{"formula": "a free-standing (001) film of 7 cation layers cut from polar orthorhombic (Pca21) ZrO2", "case": "polar axis c, bare, faces named by its polarization as cut", "xc": "r²SCAN+rVV10", "remark": "not checked against measurements; the film left that phase as it relaxed, and what it became depends on the search", "excess stress per face along the cell's 5.06 Å edge (positive if tensile) [N/m]": 0.54, "excess stress per face perpendicular to the cell's 5.06 Å edge (positive if tensile) [N/m]": 4.61, "magnitude of the shear excess stress per face along the cell's 5.06 Å edge [N/m]": 0.03}